{"compound": "yttrium aluminum nitride YAl3N4", "space_group": "Cm, monoclinic", "system": "Ag substitutional on Y (Ag(Y)), atomically ordered alloy, growth limit most favourable to defect formation, silver and yttrium chemical potentials of 0 and -2.89 eV, respectively, measured from the elements", "method": "r²SCAN with HSE06 band edges", "remark": "the host itself is unstable; the chemical potentials are unsure; not checked against measurements", "formation energy in the +2 charge state with the Fermi level at the valence band maximum [eV]": 1.52, "formation energy in the +1 charge state with the Fermi level at the valence band maximum [eV]": 2.44, "formation energy in the 0 charge state with the Fermi level at the valence band maximum [eV]": 3.29, "formation energy in the -1 charge state with the Fermi level at the valence band maximum [eV]": 4.94, "formation energy in the -2 charge state with the Fermi level at the valence band maximum [eV]": 7.29, "ΔHf (EF = E_VBM + Eg/2) [eV]": 3.09}
{"compound": "rhombohedral Sb2Te3", "space_group": "R-3m", "system": "interstitial W, in the growth that favours it most, with chemical potentials relative to the elements of 0 eV for W", "method": "r²SCAN+rVV10 with HSE06 band edges", "remark": "an unsure finite-size correction; a lower state may be missing; the defect may not keep this charge in a larger cell; not checked against measurements", "formation energy in the -2 charge state with the Fermi level at the valence band maximum [eV]": 3.93}
{"compound": "zinc blende CdS", "space_group": "F-43m, cubic", "system": "Pb substitutional on Cd (Pb(Cd)), growth conditions chosen to minimise the dopant's formation energy, chemical potentials of -1.32 eV (Pb) and -1.61 eV (Cd) referenced to the elements", "method": "r²SCAN with HSE06 band edges", "remark": "not checked against measurements", "formation energy in the +2 charge state with the Fermi level at the valence band maximum [eV]": -0.53, "formation energy in the +1 charge state with the Fermi level at the valence band maximum [eV]": -0.12, "formation energy in the 0 charge state with the Fermi level at the valence band maximum [eV]": 0.80, "ΔHf (EF = E_VBM + Eg/2) [eV]": 0.80}
{"compound": "magnesium zinc selenide MgZn3Se4", "space_group": "P-43m, cubic", "system": "P substitutional on Mg (P(Mg)), atomically ordered alloy, growth limit most favourable to defect formation, phosphorus and magnesium chemical potentials of 0 and -2.59 eV, respectively, measured from the elements", "method": "r²SCAN with HSE06 band edges", "remark": "not checked against measurements", "formation energy in the +2 charge state with the Fermi level at the valence band maximum [eV]": 0.18, "formation energy in the +1 charge state with the Fermi level at the valence band maximum [eV]": 0.79, "formation energy in the 0 charge state with the Fermi level at the valence band maximum [eV]": 2.53, "formation energy in the -1 charge state with the Fermi level at the valence band maximum [eV]": 4.67, "formation energy in the -2 charge state with the Fermi level at the valence band maximum [eV]": 7.55, "ΔHf (EF = E_VBM + Eg/2) [eV]": 2.11}
{"compound": "rock salt PbSe", "system": "Nb substitutional on Pb (Nb(Pb)), growth conditions chosen to minimise the dopant's formation energy, chemical potentials of -0.69 eV (Nb) and 0 eV (Pb) referenced to the elements", "method": "r²SCAN+rVV10 with HSE06 band edges", "remark": "not checked against measurements", "formation energy in the +3 charge state with the Fermi level at the valence band maximum [eV]": -0.18, "formation energy in the +2 charge state with the Fermi level at the valence band maximum [eV]": 0.32, "ΔHf (EF = E_VBM + Eg/2) [eV]": 0.90}
{"compound": "magnesium cadmium telluride Mg3CdTe4", "space_group": "P-43m, cubic", "system": "Bi substitutional on Te (Bi(Te)), atomically ordered alloy, growth limit most favourable to defect formation, bismuth and tellurium chemical potentials of 0 and -1.03 eV, respectively, measured from the elements", "method": "r²SCAN+rVV10 with HSE06 band edges", "remark": "an unsure finite-size correction; not checked against measurements", "formation energy in the +5 charge state with the Fermi level at the valence band maximum [eV]": 1.35}
{"compound": "stibnite Sb2S3", "space_group": "Pnma, orthorhombic", "system": "N at an interstitial site (N(i)), at the chemical-potential limit giving the lowest formation energy, Δμ(N) = -1.03 eV (elemental reference)", "method": "r²SCAN+rVV10 with HSE06 band edges", "remark": "a lower state may be missing; an unsure finite-size correction; not checked against measurements", "formation energy in the +5 charge state with the Fermi level at the valence band maximum [eV]": 0.64}
{"compound": "wurtzite CdSe", "space_group": "P6_3mc, hexagonal", "system": "Nb substitutional on Cd (Nb(Cd)), growth conditions chosen to minimise the dopant's formation energy, chemical potentials of -0.47 eV (Nb) and 0 eV (Cd) referenced to the elements", "method": "r²SCAN+rVV10 with HSE06 band edges", "remark": "an unsure finite-size correction; not checked against measurements", "formation energy in the +3 charge state with the Fermi level at the valence band maximum [eV]": -0.49}
{"compound": "ferroelectric LiNbO3", "system": "Mn substitutional on Li (Mn(Li)), growth conditions chosen to minimise the dopant's formation energy, chemical potentials of -0.5 eV (Mn) and -1.75 eV (Li) referenced to the elements", "method": "r²SCAN with HSE06 band edges", "remark": "not checked against measurements", "formation energy in the +5 charge state with the Fermi level at the valence band maximum [eV]": -10.87, "formation energy in the +4 charge state with the Fermi level at the valence band maximum [eV]": -10.21, "formation energy in the +3 charge state with the Fermi level at the valence band maximum [eV]": -9.55, "formation energy in the +2 charge state with the Fermi level at the valence band maximum [eV]": -6.83, "formation energy in the +1 charge state with the Fermi level at the valence band maximum [eV]": -3.86, "formation energy in the 0 charge state with the Fermi level at the valence band maximum [eV]": 0.86}
{"compound": "scandium aluminum nitride ScAl7N8", "space_group": "Cm, monoclinic", "system": "Pt substitutional on Sc (Pt(Sc)), atomically ordered alloy, growth limit most favourable to defect formation, platinum and scandium chemical potentials of -0.39 and -3.33 eV, respectively, measured from the elements", "method": "r²SCAN with HSE06 band edges", "remark": "the host itself is unstable; the chemical potentials are unsure; an unsure finite-size correction; not checked against measurements", "formation energy in the +3 charge state with the Fermi level at the valence band maximum [eV]": 0.96, "formation energy in the -3 charge state with the Fermi level at the valence band maximum [eV]": 16.01}
{"compound": "rhombohedral perovskite LaAlO3", "system": "Ag at an interstitial site (Ag(i)), at the chemical-potential limit giving the lowest formation energy, Δμ(Ag) = 0 eV (elemental reference)", "method": "r²SCAN with HSE06 band edges", "remark": "a lower state may be missing; not checked against measurements", "formation energy in the +3 charge state with the Fermi level at the valence band maximum [eV]": 2.46, "formation energy in the +2 charge state with the Fermi level at the valence band maximum [eV]": 3.64, "formation energy in the +1 charge state with the Fermi level at the valence band maximum [eV]": 5.45, "formation energy in the 0 charge state with the Fermi level at the valence band maximum [eV]": 10.56, "ΔHf (EF = E_VBM + Eg/2) [eV]": 8.11}
{"compound": "magnesium zinc selenide MgZn7Se8", "space_group": "F-43m, cubic", "system": "Cu substitutional on Zn (Cu(Zn)), ordered alloy, 4b site with 4 Se nearest neighbors at an average distance of 2.47 Å, under the growth conditions most favorable for the defect, Δμ_Cu = -0.37 eV and Δμ_Zn = -1.67 eV relative to the elemental phases", "method": "r²SCAN with HSE06 band edges + a polaron self-interaction correction", "remark": "not checked against measurements", "formation energy in the 0 charge state with the Fermi level at the valence band maximum [eV]": 0.32}
{"compound": "indium aluminum phosphide InAlP2", "space_group": "P-4m2, tetragonal", "system": "W at an interstitial site (W(i)), at the chemical-potential limit giving the lowest formation energy, Δμ(W) = -0.09 eV (elemental reference)", "method": "r²SCAN with HSE06 band edges", "remark": "a lower state may be missing; not checked against measurements", "formation energy in the +2 charge state with the Fermi level at the valence band maximum [eV]": 3.02, "formation energy in the +1 charge state with the Fermi level at the valence band maximum [eV]": 3.74, "formation energy in the 0 charge state with the Fermi level at the valence band maximum [eV]": 4.99, "formation energy in the -2 charge state with the Fermi level at the valence band maximum [eV]": 9.97, "ΔHf (EF = E_VBM + Eg/2) [eV]": 4.88}
{"compound": "Al2SbAs", "space_group": "P-4m2", "system": "interstitial B, an ordered alloy, in the growth that favours it most, with chemical potentials relative to the elements of -0.06 eV for B", "method": "r²SCAN+rVV10 with HSE06 band edges", "remark": "a lower state may be missing; not checked against measurements", "formation energy in the +2 charge state with the Fermi level at the valence band maximum [eV]": 3.17, "formation energy in the +1 charge state with the Fermi level at the valence band maximum [eV]": 3.11, "formation energy in the 0 charge state with the Fermi level at the valence band maximum [eV]": 3.55, "formation energy in the -1 charge state with the Fermi level at the valence band maximum [eV]": 4.73, "ΔHf (EF = E_VBM + Eg/2) [eV]": 3.55}
{"compound": "Zn4SeS3", "space_group": "P-43m, cubic", "system": "Bi substitutional on S (Bi(S)), atomically ordered alloy, growth limit most favourable to defect formation, bismuth and sulfur chemical potentials of 0 and -1.97 eV, respectively, measured from the elements", "method": "r²SCAN with HSE06 band edges", "remark": "an unsure finite-size correction; not checked against measurements", "formation energy in the +5 charge state with the Fermi level at the valence band maximum [eV]": 0.19, "formation energy in the +4 charge state with the Fermi level at the valence band maximum [eV]": 0.42}
{"compound": "luzonite Ga3AlAs4", "space_group": "P-43m, cubic", "system": "Zn at an interstitial site (Zn(i)), ordered compound, μi set to the pure elements", "method": "DFT-HSE06", "remark": "a lower state may be missing; the guest may have taken a host atom's site; not checked against measurements", "formation energy in the 0 charge state with the Fermi level at the valence band maximum [eV]": 2.29}
{"compound": "rhombohedral Bi2Se3", "system": "F substitutional on Se (F(Se)), at the 6c position, 3 × Bi at ⟨d⟩ = 2.85 Å, under the growth limit most favourable to the dopant (Δμ_F = -3.57 eV, Δμ_Se = -0.73 eV, zero = pure element)", "method": "r²SCAN+rVV10 with HSE06 band edges + a hydrogenic model with r²SCAN's band mass", "remark": "not checked against measurements", "formation energy in the 0 charge state with the Fermi level at the valence band maximum [eV]": 1.01}
{"compound": "As2Se3", "space_group": "C2/m, monoclinic", "system": "Sr substitutional on As (Sr(As)), Wyckoff position 4i, 3-fold coordinated by Se at 2.47 Å on average, chemical potentials chosen to minimize the formation energy, μ_Sr = -4.83 eV and μ_As = -0.31 eV referenced to the elements", "method": "r²SCAN+rVV10 with HSE06 band edges", "remark": "not checked against measurements", "formation energy in the +1 charge state with the Fermi level at the valence band maximum [eV]": 1.26, "formation energy in the -1 charge state with the Fermi level at the valence band maximum [eV]": 1.13, "ΔHf (EF = E_VBM + Eg/2) [eV]": 0.60}
{"compound": "wurtzite BeO", "system": "Fe at an interstitial site (Fe(i)), at the chemical-potential limit giving the lowest formation energy, Δμ(Fe) = 0 eV (elemental reference)", "method": "r²SCAN with HSE06 band edges", "remark": "a lower state may be missing; the guest may have taken a host atom's site; not checked against measurements", "formation energy in the +2 charge state with the Fermi level at the valence band maximum [eV]": 0.02}
{"compound": "1T-HfS2", "space_group": "P-3m1, trigonal", "system": "Co substitutional on Hf (Co(Hf)), growth conditions chosen to minimise the dopant's formation energy, chemical potentials of -0.9 eV (Co) and -4.75 eV (Hf) referenced to the elements", "method": "r²SCAN+rVV10 with HSE06 band edges", "remark": "a lower state may be missing; not checked against measurements", "formation energy in the -2 charge state with the Fermi level at the valence band maximum [eV]": 3.63}
{"compound": "argutite (GeO2)", "system": "Mo at an interstitial site (Mo(i)), at the chemical-potential limit giving the lowest formation energy, Δμ(Mo) = -0.89 eV (elemental reference)", "method": "r²SCAN with HSE06 band edges", "remark": "a lower state may be missing; not checked against measurements", "formation energy in the +2 charge state with the Fermi level at the valence band maximum [eV]": 0.75}
{"compound": "Ge4Se3S", "space_group": "P-1, triclinic", "system": "Co substitutional on Ge (Co(Ge)), ordered alloy, 2i site, 1 S + 2 Se nearest neighbours at a mean 2.53 Å, under the growth conditions most favourable to the defect, Δμ_Co = -0.9 eV, Δμ_Ge = 0 eV", "method": "r²SCAN+rVV10 with HSE06 band edges", "remark": "not checked against measurements", "formation energy in the 0 charge state with the Fermi level at the valence band maximum [eV]": 1.53, "formation energy in the -1 charge state with the Fermi level at the valence band maximum [eV]": 2.17, "ΔHf (EF = E_VBM + Eg/2) [eV]": 1.44}
{"compound": "cubic BN", "system": "Ag substitutional on B (Ag(B)), growth conditions chosen to minimise the dopant's formation energy, chemical potentials of 0 eV (Ag) and -1.6 eV (B) referenced to the elements", "method": "r²SCAN with HSE06 band edges + a polaron self-interaction correction", "remark": "not converged with the cell's size; not checked against measurements", "formation energy in the -1 charge state with the Fermi level at the valence band maximum [eV]": 14.85}
{"compound": "2H-WSe2", "system": "Pt at an interstitial site (Pt(i)), at the chemical-potential limit giving the lowest formation energy, Δμ(Pt) = -0.19 eV (elemental reference)", "method": "r²SCAN+rVV10 with HSE06 band edges", "remark": "a lower state may be missing; not checked against measurements", "formation energy in the -1 charge state with the Fermi level at the valence band maximum [eV]": 4.57}